First-principles data

## hexagonal tungsten carbide (space group P-6m2), +1.2% axial strain in the [1-100] direction
DFT-LDA results
N(E) within ~0.2 eV of EF: 0.152 states/eV per atom
Fermi velocity averaged over the Fermi surface: 5.446 10⁵ m/s
E(ε) − E(0): 2.746 meV per atom
uniaxial tensile stress (negative in compression): 7.417 GPa

## GaMo2C (space group P-6m2), +2.25% shear deformation between [1-100] and [11-20]
HSE results
remark: doubtful: the average over energy may be far from the value at the Fermi level itself, and can even change the other way
N(E) within ~0.2 eV of EF: 0.410 states/eV per atom

## AgZrGe (space group P4/nmm)
r²SCAN results
N(E) within ~0.2 eV of EF: 0.351 states/eV per atom

## Al4SnRhSc (space group P4/mmm), (100) plane strained biaxially by -1%
HISS results
N(E) within ~0.2 eV of EF: 0.233 states/eV per atom
E(ε) − E(0): 2.643 meV per atom
average in-plane stress (tensile positive): -2.482 GPa

## Si2BGe (space group C2/m)
GGA-PBEsol results
remark: doubtful: a label or description may not fit the structure that was computed
N(E) within ~0.2 eV of EF: 0.442 states/eV per atom

## RhIrMnV (space group Pmmm), (001) plane strained biaxially by +3%
r²SCAN results
remark: doubtful
N(E) within ~0.2 eV of EF: 0.974 states/eV per atom
Fermi velocity averaged over the Fermi surface: 3.433 10⁵ m/s
spin polarization near EF: -20.84 %
maximum local spin moment: 3.516 μB
orbital moment of the most magnetic element: 0.023 μB
E(ε) − E(0): 21.80 meV per atom

## InZnY2 (space group P4/mmm)
GGA-PBEsol results
N(E) within ~0.2 eV of EF: 0.732 states/eV per atom
Fermi velocity averaged over the Fermi surface: 3.163 10⁵ m/s

## AlBa2P2 (space group Cmc21)
GGA-PBEsol results
remark: doubtful
N(E) within ~0.2 eV of EF: 0.351 states/eV per atom

## In2Au3Pd2 (space group C2/m)
r²SCAN results
N(E) within ~0.2 eV of EF: 0.276 states/eV per atom
VRH shear modulus G: 28.68 GPa
Young's modulus E in the Hill approximation: 80.32 GPa
ν_VRH: 0.400
aggregate compressional wave velocity VP: 3.519 km/s
transverse sound velocity vt of the polycrystalline aggregate: 1.435 km/s

## Co3MnTe2Se2 (space group Cmm2)
vdW-DF-cx results
N(E) within ~0.2 eV of EF: 0.759 states/eV per atom
spin polarization near EF: 11.65 %
maximum local spin moment: 1.815 μB

## V3Si4Ge2 (space group C2)
WC results
N(E) within ~0.2 eV of EF: 0.584 states/eV per atom

## D019 InNi3
r2SCAN+rVV10 results
N(E) within ~0.2 eV of EF: 0.845 states/eV per atom
spin polarization near EF: -60.08 %
maximum local spin moment: 0.325 μB